Within r2SCAN, triuranium disilicide (No. 127) is found to have a largest local moment of 2.13 μB, a J_s of 0.00 T, a modulus of the electron spin polarization P(E_F) of 0.0 % and a magnetic energy difference ΔE = E_other − E_FM (lowest-energy other order) of -21 meV per magnetic atom.